1. Be₂₀PoS₁₉ [I4̄]: r2SCAN volume 14.9 Å³/atom
2. Cm₃O [P3̄m1]: r2SCAN volume 27.4 Å³/atom
3. Cs₂Te₂ [Pbam]: r²SCAN+rVV10 volume 43.8 Å³/atom
4. Ca₈PdGe₁₁O₃₂ [C2/m]: HSE06 volume 11.7 Å³/atom
5. CsAgZrS₃ [Cmcm]: r²SCAN+rVV10 volume 25.0 Å³/atom
6. Ga3Si4S3 [P3m1]: r²SCAN+rVV10 volume 21.2 Å³/atom
7. PdGa₁₅RhSn₇O₄₀ [P1]: r²SCANh volume 11.9 Å³/atom
8. Mn4Pd9In3 [I4/mmm]: r2SCAN volume 15.9 Å³/atom